NaTlSr2I6 (R3)
functional: r2SCAN+rVV10
energy of formation: -1.57 eV per atom

ScFeF5 (P21/c)
functional: r2SCAN+U
energy of formation: -3.47 eV per atom

WMoTeSe2S (P3m1)
functional: r2SCAN+rVV10
energy of formation: -0.57 eV per atom

BiCaO3 (Pnma)
functional: DFT (r2SCAN)
energy of formation: -1.88 eV per atom

AgK2PSe4 (Fddd)
functional: r2SCAN+rVV10
energy of formation: -0.73 eV per atom

Cu2Ba3Ge4 (C2/m)
functional: DFT (r2SCAN)
energy of formation: -0.53 eV per atom

ZnPt6Ni5 (Cmmm)
functional: DFT (r2SCAN)
energy of formation: -0.21 eV per atom

NpLa2Cs3Te6 (C2/m)
functional: r2SCAN+rVV10
energy of formation: -1.65 eV per atom

VNpSr2O6 (P21/c)
functional: r2SCAN+U
energy of formation: -3.14 eV per atom

CsYSe2O6 (Pa-3)
functional: DFT (r2SCAN)
energy of formation: -1.93 eV per atom

Cu4La3As4O2 (I4/mmm)
functional: DFT (r2SCAN)
energy of formation: -1.51 eV per atom

Pt9Rh2Ni (P4/mmm)
functional: DFT (r2SCAN)
energy of formation: -0.04 eV per atom